With r²SCAN, we obtain for Ti₃Ga₂Sn (No. 65) a nearest-neighbour spacing d(Ga–Ga) of 2.75 Å, a nearest-neighbour bond length d(Ti–Ga) of 2.79 Å and a nearest-neighbour bond length d(Ti–Sn) of 2.88 Å.
Calculations on LiCaNp₂O₈ (No. 8) with r²SCAN+U yield a nearest-neighbour bond length d(Np–O) of 1.86 Å, a nearest-neighbour bond length d(Li–O) of 2.15 Å and a nearest-neighbour bond length d(Ca–O) of 2.27 Å.
Calculations on C₇H₈O₃ (No. 2) with r²SCAN+rVV10 yield a nearest-neighbour bond length d(H–O) of 0.99 Å, a nearest-neighbour bond length d(C–H) of 1.08 Å and a nearest-neighbour bond length d(C–O) of 1.25 Å.
Calculations on Na3Mg2RuO6 (C2/m) with r²SCAN yield a nearest-neighbour bond length d(Ru–O) of 1.98 Å, a nearest-neighbour bond length d(Mg–O) of 2.10 Å and a nearest-neighbour bond length d(Na–O) of 2.33 Å.
With r²SCAN, we obtain for TlBa₂AcF₈ (No. 119) a nearest-neighbour bond length d(Ac–F) of 2.53 Å, a nearest-neighbour bond length d(Ba–F) of 2.68 Å and a nearest-neighbour bond length d(Tl–F) of 2.82 Å.
Calculations on CuCr₂O₅ (No. 15) with r²SCAN+U yield a nearest-neighbour bond length d(Cu–O) of 1.78 Å and a nearest-neighbour bond length d(Cr–O) of 1.81 Å.
With r²SCAN, we obtain for SrCu₄F₁₂ (No. 204) a nearest-neighbour bond length d(Cu–F) of 1.93 Å and a nearest-neighbour bond length d(Sr–F) of 2.61 Å.
Calculations on CsKEu₂Sb₂ (No. 99) with r²SCAN+rVV10 yield a nearest-neighbour bond length d(Eu–Sb) of 3.24 Å, a nearest-neighbour bond length d(K–Sb) of 3.65 Å and a nearest-neighbour bond length d(Cs–Sb) of 3.72 Å.